{"formula": "gas-phase electron-impact dissociative ionization POBr + e⁻ → Br⁺ + PO + 2e⁻", "xc": "r2SCAN-D4//ωB97X-D3(BJ)", "remark": "not checked against measurements", "0 K thermochemical limit for the reaction [eV]": 15.04}
{"formula": "Ru interstitial in a-Ta2O5", "case": "Fermi level at mid-gap", "xc": "HSE06 on r2SCAN geometries", "remark": "not checked against measurements; a learned potential made the glass", "charge state with the lowest formation energy [e]": 3}
{"formula": "bare NiSi(010), in the setting Pnma, whose b is the shortest axis", "case": "C atom (in C5CrO5; bonded to O and Cr, and to Ni of the surface) of reacted Cr(CO)6 (split into C5CrO5 (on Ni and Si) and CO (on Ni)), coverage 0.89 per nm²", "xc": "PBEsol ΔSCF on r2SCAN+rVV10 geometries", "remark": "not checked against measurements; the thin slab distorts; the surface is metastable, as it has a lower form; other products may be lower", "carbon 1s binding energy plus the work function of the adsorbate-free surface, relative to the 1s binding energy of carbon bonded to oxygen and chromium in Cr(CO)6 vapor [eV]": -2.86}
{"formula": "3-layer stack of BN in Ab Ca Ab stacking", "case": "sites lettered from the bottom, anions in capitals, doped by two symmetric gates, carriers at 300 K, atoms held fixed", "xc": "LDA", "remark": "not checked against measurements", "carrier fraction in layer 1 (counted from the bottom) at 3×10¹³ cm⁻² hole doping": 0.28, "carrier fraction in layer 2 (counted from the bottom) at 3×10¹³ cm⁻² hole doping": 0.43, "carrier fraction in layer 3 (counted from the bottom) at 3×10¹³ cm⁻² hole doping": 0.28, "carrier fraction in layer 1 (counted from the bottom) at 1×10¹³ cm⁻² hole doping": 0.18, "carrier fraction in layer 2 (counted from the bottom) at 1×10¹³ cm⁻² hole doping": 0.65, "carrier fraction in layer 3 (counted from the bottom) at 1×10¹³ cm⁻² hole doping": 0.18}
{"formula": "one Ne atom on free-standing graphene with a six-atom hole (one ring) whose 6 rim atoms each carry one H", "case": "at the transition state for passing through", "xc": "r2SCAN+rVV10", "largest harmonic wavenumber from the guest-only partial Hessian (sheet frozen) [1/cm]": 289, "harmonic frequency of the adsorbate's 2nd highest mode (frozen substrate) [1/cm]": 254, "ν_imag along the path (sheet atoms frozen) [1/cm]": 145}
{"formula": "MgO", "sg": "No. 225", "case": "recoiling Mg atom, bonded to 6 O, 184-atom cell at 0 K, kicked about 3° off [100], 3° from pointing at a bonded neighbour, on a line that passes 0.1 Å from the O atom 2.1 Å ahead, one trajectory after a recoil of 117 eV", "xc": "HSE06 on r2SCAN geometries", "remark": "not checked against measurements", "trajectory maximum of E_pot − E_pot(perfect crystal) [eV]": 69.13}
{"formula": "InGaZnO4", "sg": "P2/m", "case": "Rh on Ga's site, with its cations ordered, net spin 2 μB at charge 0 and 1 μB at charge -1", "xc": "HISS", "remark": "this method missed its lab check", "acceptor ionization energy (0/1−) [eV]": 3.32, "(0/1−) CTL below the CBM [eV]": 0.72}
{"formula": "amorphous SiO2 with 4.1 OH/nm²", "case": "reaction O-H* + HfCp(OMe)3 → O-Hf(C5H5)(OMe)2* + MeOH (HfCp(OMe)3 = (cyclopentadienyl)trimethoxohafnium) at a full inhibitor layer of bis(dimethylamino)dimethylsilane (bound by SiMe2(NMe2)2 + H* → SiC4H12N* + C2H7N; 2.1 per nm²), 1.45 nm² cell, gas at 10 Pa", "xc": "transition-state theory on HSE06-D3(BJ)//r2SCAN+rVV10", "remark": "not checked against measurements; one patch of a glass that a learned potential made; the slab has a lower form; with estimated vibrations", "lg(r_net / s⁻¹) per site, competing pathways excluded, T = 150 °C": -6.4, "lg(r_net / s⁻¹) per site, competing pathways excluded, T = 250 °C": -6.3, "lg(r_net / s⁻¹) per site, competing pathways excluded, T = 350 °C": -6.3}